DFT results

Formula  Space group  System  Method  Remark  Result
GaF3(01-12) at its sixfold site  -  reaction Ga* + 3 F* + 3 Si(CH3)3(OCH3)(g) → Ga vacancy + Ga(OCH3)3(g) + 3 SiF(CH3)3(g) at a top Ga atom (originally bonded to 6 F), 2.01 nm² cell  RPBE//r2SCAN+rVV10  r2SCAN+rVV10 missed its lab check on which materials etch  total reaction energy per atom removed 1.19 eV
4H-SiC  P63mc  Nb on Si's site, in its lowest form at each charge  HSE  not checked against measurements  relaxation volume in charge state 0 8.4 Å^3; dE_f/dε for biaxial strain in the (001) plane, tension positive, q = 0 -282 meV/%; strain derivative of the defect formation energy for uniaxial stress along [100] (tensile strain positive), charge state 0, minimum over defect orientations -122 meV/%; rate of change of the formation energy with uniaxial-stress tensile strain along [100], q = 0, highest value over orientations -90 meV/%
wurtzite ZnO with S on 8.33% of the anion sites  -  stress-free, Zn48O44S4 cell  r²SCAN  not checked against measurements  longitudinal bulk acoustic wave velocity along the c axis, open circuit 6.45 km/s
amorphous Ga-Zn oxide (Ga:Zn = 1:1)  -  Zn atom (neighbours O at 1.87, 1.93, 1.97 and 2.10 Å; nearest metal Zn at 2.85 Å; 2.47 Å from the defect) at an O vacancy (charge +2; the missing O was bonded to 2 Ga and 2 Zn; nearest metals Ga at 2.2 Å, Zn at 2.4 Å, Zn at 2.5 Å, Ga at 2.6 Å and Ga at 3.2 Å)  r2SCAN ΔSCF  not checked against measurements; a learned potential made the glass; without the cell's charged background, about 0.2 eV higher per unit of positive charge  ΔBE(Zn 2p) relative to the Zn mean in the defect-free film -0.01 eV
GaSe-like AlTe monolayer supported by a monolayer of polar α-phase In2Se3  -  1×1 on 1×1, polar layer strained to fit, P away from GaSe-type AlTe on its sixfold side  rev-vdW-DF2  not checked against measurements; sensitive to the choice of valence shells  interlayer binding energy per unit area 18.36 meV Å⁻²; vdW gap d_vdW (atomic plane to atomic plane) 3.080 angstrom
substitutional Na on the W site in amorphous W39Si23N38  -  site average  RPBE on r2SCAN geometries  not checked against measurements; a learned potential made the glass; some hops differ from the host atom's; only 2 sites gave a value; sites were chosen for an easy hop of the host's atom  binding energy to a neighboring W vacancy (positive = attractive) -0.18 eV; difference in vacancy-mediated diffusion activation energy from W self-diffusion, taken as barrier difference less vacancy binding energy -0.89 eV
(101) surface of α-cristobalite SiO2 with 4.9 Q³ silanols/nm²  -  band of the Si-O stretch of O bonded to Hf and Si (mixed with the Hf-O stretch of O bonded to Hf and Si; one mode per cell) at the reacting site after the step Hf-O-H* + AlMe3 → Hf-O-AlMe2* + CH4 (earlier: HfCl4 binds at O-H and loses Cl as HCl, then H2O replaces the grafted group's Cl with OH, releasing HCl (three times)), simulation cell of 1.6 nm²  rev-vdW-DF2  such values missed their lab check in r2SCAN+rVV10; the product may have lower forms  harmonic frequency 991 cm-1
amorphous indium gallium zinc oxide with an atomic ratio of In:Ga:Zn = 10:1:1  -  O atom (bonded to 3 In; 3.49 Å from the defect) at an O vacancy (charge +2; the missing O was bonded to 4 In; nearest metals In at 2.2 Å, In at 2.4 Å, In at 2.7 Å, In at 2.8 Å and In at 3.5 Å)  HSE06 on r2SCAN geometries  such values missed their lab check; a learned potential made the glass  nuclear quadrupole coupling constant C_Q of ¹⁷O 5.73 MHz
bare CoSi2(111), ending in a Si-Co-Si trilayer  -  ordered monolayer of the amine C12H27N (R-NH2 → RNH2*, R = dodecyl), 2-molecule cell, 4.1 molecules/nm²  rev-vdW-DF2  not every molecule is bonded to the surface  total number of gauche linkages in the tails 0 per cell; avg. no. of bonds to substrate 0.5 per molecule; d(N_mol–Si_surf) 1.96 angstrom
the reaction Ru(EtCp)(dmpd)(g) + 25 H2O(g) → Ru(s) + 11 CO2(g) + 3 CO(g) + 35 H2(g)  -  dmpd: 2,4-dimethylpentadienyl  RPBE//rev-vdW-DF2  this method missed its lab check, putting depositions too far uphill  ΔE_elec of reaction 14.22 eV; ΔG_rxn (200 °C, each gas at 1 bar) -4.55 eV; ΔG_rxn (300 °C, each gas at 1 bar) -7.13 eV; ΔG_rxn (400 °C, each gas at 1 bar) -9.80 eV
SiH2Cl2 on C-type (bixbyite) In2O3(111) after fluorination to 10.1 F per square nanometre  -  coverage 0.56 per nm², reacted: split into SiH2FCl (with F from the surface, unbound) and Cl (on In), 1 Si-Cl bond opened  ωB97M-V//r2SCAN+rVV10  not checked against measurements; one of several forms of this termination; other products may be lower  adsorption energy of the reacted state relative to the gas-phase molecule (negative if exothermic) -1.54 eV
unsupported 8-cation-layer (011) slab cleaved from ferroelectric o-ZrO2 (Pca21)  -  polar axis along c, 3 NH3 adsorbed on each surface per 38 Å² cell  one-shot HSE06 on r2SCAN+rVV10 orbitals and geometries  not checked against measurements; the bare film is only metastable; it may have no barrier to the lower form; some molecules are loosely bound and turn easily; sensitive to the arrangement of H; only metastable  IE shift vs. bare film (from bulk Ev, avg. of both faces) -0.90 eV
aqueous cleavage of the Si-Sb bond of SiF3-SbH2 (a cluster model of antimony-doped silicon) by F⁻  -  3 additional explicit H₂O, etchant at 1 mol L⁻¹, associative reaction path  ωB97M-V/SMD//B3LYP-D4  this method missed its lab check; rough, as its top isn't a saddle  gas-phase electronic contribution to ΔG‡ at 25 °C -38.7 kJ/mol; continuum solvation component of the Gibbs free energy barrier at 25 °C 13.6 kJ/mol; ZPE correction to the activation free energy at 25 °C 5.6 kJ/mol; thermal enthalpy term in the activation free energy at 25 °C 0.7 kJ/mol; entropic contribution (−TΔS‡) to the Gibbs free energy of activation at 25 °C 53.1 kJ/mol
H-terminated Si(111) (one H per surface Si atom)  -  etch step I2(g) → I (on a further Si) + I (on a further Si), with the surface's Si-Si parted, and Si-H formed (the first reaction of I2 near the Si-Si back bond of (*Si)3SiI), in-plane cell area of 1.15 nm²  r2SCAN+rVV10  this method missed its lab check on barriers; another bond may react more easily  barrier height ΔE‡ above the adsorbed pre-reaction complex 1.03 eV; transition-state energy relative to the separated reactants 0.68 eV; reverse barrier height 0.34 eV; overall barrier height (largest energy of any state relative to any preceding state) 1.03 eV
amorphous Ga-Zn oxide (Ga:Zn = 1:2)  -  Zn atom (bonded to 4 O; 2.72 Å from the defect) at an O vacancy holding two H (charge +2; as one H on metal and a hydroxyl; the missing O was bonded to 2 Ga and 1 Zn; nearest metals Ga at 1.9 Å, Ga at 1.9 Å, Ga at 2.9 Å, Zn at 3.0 Å and Zn at 3.3 Å)  r²SCAN  not checked against measurements; a learned potential made the glass; without the cell's charged background, about 0.2 eV higher per unit of positive charge; with the core hole its sign may differ  Zn 1s XPS binding energy shift (initial-state approximation) referenced to the mean of all Zn sites in the defect-free film 0.37 eV; initial-state contribution to the Zn 1s binding energy shift, referenced to the same atom with no defect present 0.01 eV
wurtzite aluminum nitride  No. 186  Ti_Al-H_i complex, charge -2, spin 1, about Cs symmetry, nucleus: H with 1 Ti at 1.76 Å and 2 Al at 1.78 Å, part of the defect, 1.76 Å from the atom with the most spin  PBEsol on HSE06 geometries  -  isotropic hyperfine constant a of the ¹H nucleus -15.8 MHz; axial component b of the ¹H hyperfine tensor (with A∥ = a + 2b) 7.95 MHz; N↑ − N↓ in the atom's Voronoi cell 0.101 electrons